DFT results

Compound & Symmetry & Case & Method & Result \\
\hline
GaAlAsSb & R3m & under biaxial strain of +2% in the (10-10) plane & PBE+D3 & strain-induced change in total energy 7.261 meV per atom; half-trace of the in-plane stress tensor (compression negative) 2.240 GPa \\
BiSbSe3 & - & 2D form, biaxial strain ε_∥ = -1% & GGA-PBEsol & strain-induced change in total energy 1.827 meV per atom; mean in-plane stress (σ_xx + σ_yy)/2 (negative in compression) -0.933 N/m \\
VWC2 & P-6m2 & +4.5% shear strain between [1-100] and [0001] & PET-OMAD-S (machine-learned potential) & strain-induced change in total energy 8.891 meV per atom; shear component of the stress tensor 5.719 GPa \\
CdHg4Te5 & I-4m2 & +1.5% biaxial strain in the (100) plane & GGA-PBE & strain-induced change in total energy 2.860 meV per atom; half-trace of the in-plane stress tensor (compression negative) 0.859 GPa \\
Cd4SeTe3 & Pmm2 & under biaxial strain of -1.5% in the (100) plane & Stillinger-Weber (force field) & strain-induced change in total energy 3.725 meV per atom; half-trace of the in-plane stress tensor (compression negative) -1.243 GPa \\
Ge3Si3N8 & P-6 & ε_[0001] = +2%, uniaxial & GGA-PBE & strain-induced change in total energy 5.539 meV per atom; uniaxial stress (tension positive) 7.849 GPa \\
Ni2Cu3 & C2/m & ε_[100] = -1%, uniaxial & MACE-MPA-0 (machine-learned potential) & strain-induced change in total energy 0.822 meV per atom; uniaxial stress (tension positive) -2.303 GPa \\
L12 ScIn3 & - & ε_[111] = -3.6%, uniaxial & PET-OMat-S (machine-learned potential) & strain-induced change in total energy 5.625 meV per atom; uniaxial stress (tension positive) -2.179 GPa \\